compound & case & method & remark & ¹⁷O NMR quadrupolar coupling parameter C_Q [MHz] \\
\hline
amorphous InGaZnO_x (In/Ga/Zn molar ratio 1/3/2) & O atom (bonded to 2 Ga and 2 Zn at 1.88 to 2.03 Å), defect-free, quenched sample 6 & r2SCAN with semicore states & such values missed their lab check; a learned potential made the glass; the sign means little, as η is near 1 & 1.90 \\